First-principles data

According to detailed balance with unit sticking on r2SCAN+rVV10//rev-vdW-DF2, Mo(CO)6 on the (111) surface of molybdenum (remark: the same calculation in rev-vdW-DF2 missed its lab check on binding energies) has a log10 of the desorption rate constant in s⁻¹ (200 °C) of -33.7, a log10 of the desorption rate constant in s⁻¹ (300 °C) of -24.3 and a log10 of the desorption rate constant in s⁻¹ (400 °C) of -17.7.
According to detailed balance with unit sticking on optB88-vdW//rev-vdW-DF2, the H2 adsorbate on the Ni/Si-terminated NiSi(111) facet (remark: the same calculation in rev-vdW-DF2 missed its lab check on binding energies) has a log10 of the desorption rate constant in s⁻¹ (200 °C) of 10.8, a log10 of the desorption rate constant in s⁻¹ (300 °C) of 10.7 and a log10 of the desorption rate constant in s⁻¹ (400 °C) of 10.7.
According to detailed balance with unit sticking on optB88-vdW//rev-vdW-DF2, CF4 on the (111) surface of rhodium (remark: the same calculation in rev-vdW-DF2 missed its lab check on binding energies) has a log10 of the desorption rate constant in s⁻¹ (200 °C) of 12.6, a log10 of the desorption rate constant in s⁻¹ (300 °C) of 12.8 and a log10 of the desorption rate constant in s⁻¹ (400 °C) of 13.0.
At the detailed balance with unit sticking on rev-vdW-DF2 level, NH3 on Si-terminated tetragonal MoSi2(112) (remark: this method missed its lab check on binding energies) shows a log10 of the desorption rate constant in s⁻¹ (200 °C) of 6.5, a log10 of the desorption rate constant in s⁻¹ (300 °C) of 8.0 and a log10 of the desorption rate constant in s⁻¹ (400 °C) of 9.0.
According to detailed balance with unit sticking on optB88-vdW//rev-vdW-DF2, cyclo[CH(CH2CH3)CH2CH2CH2CH2] adsorbed on Ir(211) (remark: the same calculation in rev-vdW-DF2 missed its lab check on binding energies) has a log10 of the desorption rate constant in s⁻¹ (200 °C) of 5.1, a log10 of the desorption rate constant in s⁻¹ (300 °C) of 7.2 and a log10 of the desorption rate constant in s⁻¹ (400 °C) of 8.6.
At the detailed balance with unit sticking on r2SCAN+rVV10//rev-vdW-DF2 level, Al(N(CH3)2)2Cl adsorbed on the Al/Ir-terminated IrAl(110) surface (remark: the same calculation in rev-vdW-DF2 missed its lab check on binding energies) shows a log10 of the desorption rate constant in s⁻¹ (200 °C) of -13.2, a log10 of the desorption rate constant in s⁻¹ (300 °C) of -7.4 and a log10 of the desorption rate constant in s⁻¹ (400 °C) of -3.4.
According to detailed balance with unit sticking on rev-vdW-DF2, TiF3 adsorbed on Si-terminated C49-TiSi2(021) (axes a < c < b) (remark: this method missed its lab check on binding energies; the surface itself rearranges) has a log10 of the desorption rate constant in s⁻¹ (200 °C) of -6.2, a log10 of the desorption rate constant in s⁻¹ (300 °C) of -2.0 and a log10 of the desorption rate constant in s⁻¹ (400 °C) of 0.9.
According to detailed balance with unit sticking on optB88-vdW//rev-vdW-DF2, SiCl2 adsorbed on Co/Si-terminated CoSi(100) (remark: the same calculation in rev-vdW-DF2 missed its lab check on binding energies) has a log10 of the desorption rate constant in s⁻¹ (200 °C) of -6.4, a log10 of the desorption rate constant in s⁻¹ (300 °C) of -2.4 and a log10 of the desorption rate constant in s⁻¹ (400 °C) of 0.5.
According to detailed balance with unit sticking on optB88-vdW//rev-vdW-DF2, the H2 adsorbate on the Hf/N-terminated HfN(100) facet (remark: the same calculation in rev-vdW-DF2 missed its lab check on binding energies; the program warned about an electronic state) has a log10 of the desorption rate constant in s⁻¹ (200 °C) of 12.3, a log10 of the desorption rate constant in s⁻¹ (300 °C) of 12.5 and a log10 of the desorption rate constant in s⁻¹ (400 °C) of 12.5.
According to detailed balance with unit sticking on RPBE//rev-vdW-DF2, Al(acac)I2 adsorbed on Al/Co-terminated CoAl(110) (acac: acetylacetonate) (remark: the same calculation in rev-vdW-DF2 missed its lab check on binding energies; an adsorbate has partly split; some starts fell apart, so it may be short-lived) has a log10 of the desorption rate constant in s⁻¹ (200 °C) of 0.7, a log10 of the desorption rate constant in s⁻¹ (300 °C) of 3.7 and a log10 of the desorption rate constant in s⁻¹ (400 °C) of 5.7.
According to detailed balance with unit sticking on rev-vdW-DF2, CH3F* on Si-terminated NbSi2(10-12) (remark: this method missed its lab check on binding energies) has a log10 of the desorption rate constant in s⁻¹ (200 °C) of 12.9, a log10 of the desorption rate constant in s⁻¹ (300 °C) of 13.2 and a log10 of the desorption rate constant in s⁻¹ (400 °C) of 13.3.
At the detailed balance with unit sticking on r2SCAN+rVV10//rev-vdW-DF2 level, the Al(CH3)F2 adsorbate on the Al/Ni-terminated NiAl(110) facet (remark: the same calculation in rev-vdW-DF2 missed its lab check on binding energies) shows a log10 of the desorption rate constant in s⁻¹ (200 °C) of -3.6, a log10 of the desorption rate constant in s⁻¹ (300 °C) of 0.1 and a log10 of the desorption rate constant in s⁻¹ (400 °C) of 2.6.
According to detailed balance with unit sticking on RPBE//rev-vdW-DF2, the CH3CCC(CH3)O adsorbate on the Al/Rh-terminated RhAl(110) facet (remark: the same calculation in rev-vdW-DF2 missed its lab check on binding energies) has a log10 of the desorption rate constant in s⁻¹ (200 °C) of 4.8, a log10 of the desorption rate constant in s⁻¹ (300 °C) of 7.4 and a log10 of the desorption rate constant in s⁻¹ (400 °C) of 9.1.
According to detailed balance with unit sticking on RPBE//rev-vdW-DF2, the Al(C2H5)Br2 adsorbate on the Al/Sc-terminated Al3Sc(111) facet (remark: the same calculation in rev-vdW-DF2 missed its lab check on binding energies; some starts fell apart, so it may be short-lived) has a log10 of the desorption rate constant in s⁻¹ (200 °C) of 8.4, a log10 of the desorption rate constant in s⁻¹ (300 °C) of 9.9 and a log10 of the desorption rate constant in s⁻¹ (400 °C) of 11.0.
According to detailed balance with unit sticking on rev-vdW-DF2, Al(N(CH3)2)F2 fragment on the aluminum-terminated Al3Ta(110) surface (remark: this method missed its lab check on binding energies) has a log10 of the desorption rate constant in s⁻¹ (200 °C) of -10.2, a log10 of the desorption rate constant in s⁻¹ (300 °C) of -5.2 and a log10 of the desorption rate constant in s⁻¹ (400 °C) of -1.8.
At the detailed balance with unit sticking on RPBE//rev-vdW-DF2 level, NH3 adsorbed on Ru(0001) (remark: the same calculation in rev-vdW-DF2 missed its lab check on binding energies) shows a log10 of the desorption rate constant in s⁻¹ (200 °C) of 9.5, a log10 of the desorption rate constant in s⁻¹ (300 °C) of 10.4 and a log10 of the desorption rate constant in s⁻¹ (400 °C) of 11.1.
According to detailed balance with unit sticking on r2SCAN+rVV10//rev-vdW-DF2, WF3 on Si-terminated tetragonal WSi2(112) (remark: the same calculation in rev-vdW-DF2 missed its lab check on binding energies; some starts fell apart, so it may be short-lived) has a log10 of the desorption rate constant in s⁻¹ (200 °C) of -24.2, a log10 of the desorption rate constant in s⁻¹ (300 °C) of -16.8 and a log10 of the desorption rate constant in s⁻¹ (400 °C) of -11.6.
At the detailed balance with unit sticking on RPBE//rev-vdW-DF2 level, CH3 adsorbed at the (011) face of IrSi with Si termination (axis convention b < a < c) (remark: the same calculation in rev-vdW-DF2 missed its lab check on binding energies) shows a log10 of the desorption rate constant in s⁻¹ (200 °C) of -7.1, a log10 of the desorption rate constant in s⁻¹ (300 °C) of -3.1 and a log10 of the desorption rate constant in s⁻¹ (400 °C) of -0.3.
According to detailed balance with unit sticking on rev-vdW-DF2, CH3CH2CH2CH3 adsorbed on N/Ti-terminated TiN(100) (remark: this method missed its lab check on binding energies) has a log10 of the desorption rate constant in s⁻¹ (200 °C) of 11.5, a log10 of the desorption rate constant in s⁻¹ (300 °C) of 12.2 and a log10 of the desorption rate constant in s⁻¹ (400 °C) of 12.6.
According to detailed balance with unit sticking on r2SCAN+rVV10//rev-vdW-DF2, CH3Cl adsorbed on Si-terminated CoSi2(111) (remark: the same calculation in rev-vdW-DF2 missed its lab check on binding energies) has a log10 of the desorption rate constant in s⁻¹ (200 °C) of 11.6, a log10 of the desorption rate constant in s⁻¹ (300 °C) of 11.9 and a log10 of the desorption rate constant in s⁻¹ (400 °C) of 12.1.
According to detailed balance with unit sticking on rev-vdW-DF2, CpH adsorbed on Si-terminated MnP-type RhSi(011) (axes b < a < c) (remark: this method missed its lab check on binding energies) has a log10 of the desorption rate constant in s⁻¹ (200 °C) of 0.4, a log10 of the desorption rate constant in s⁻¹ (300 °C) of 3.5 and a log10 of the desorption rate constant in s⁻¹ (400 °C) of 5.7.
According to detailed balance with unit sticking on rev-vdW-DF2, SiF2 on the (110) surface of tungsten (remark: this method missed its lab check on binding energies) has a log10 of the desorption rate constant in s⁻¹ (200 °C) of -8.8, a log10 of the desorption rate constant in s⁻¹ (300 °C) of -4.4 and a log10 of the desorption rate constant in s⁻¹ (400 °C) of -1.3.
According to detailed balance with unit sticking on RPBE//rev-vdW-DF2, atomic F adsorbed on Ru/Si-terminated CsCl-type RuSi(110) (remark: the same calculation in rev-vdW-DF2 missed its lab check on binding energies) has a log10 of the desorption rate constant in s⁻¹ (200 °C) of -30.9, a log10 of the desorption rate constant in s⁻¹ (300 °C) of -23.0 and a log10 of the desorption rate constant in s⁻¹ (400 °C) of -17.4.
At the detailed balance with unit sticking on r2SCAN+rVV10//rev-vdW-DF2 level, SiH2Cl2 on the (111) surface of copper (remark: the same calculation in rev-vdW-DF2 missed its lab check on binding energies) shows a log10 of the desorption rate constant in s⁻¹ (200 °C) of 7.3, a log10 of the desorption rate constant in s⁻¹ (300 °C) of 8.9 and a log10 of the desorption rate constant in s⁻¹ (400 °C) of 9.9.